When Ni2CuSn (space group No. 38) is calculated with DFT (PBE), the longest distance from Sn to its first shell of neighbours is 2.735 Å.